We ran rev-vdW-DF2 on the band of the symmetric Hf-O stretch of O bonded to C and Hf (mixed with the O-C stretch of CH3 bonded to O; one mode per cell) at the reacting site after the step O-Hf(OMe)3* + H2S → O-Hf(OMe)2(SH)* + MeOH (earlier: Hf(OMe)4 monomer binds at O-H and loses OMe as MeOH) on alpha-cristobalite SiO₂ (101) surface carrying 4.9 × 10¹⁴ single silanols/cm² (simulation cell of 1.6 nm²) (remark: such values missed their lab check in r2SCAN+rVV10; the product may have lower forms; less sure, as it couples to atoms that were held) and found that its harmonic wavenumber is 491 cm-1.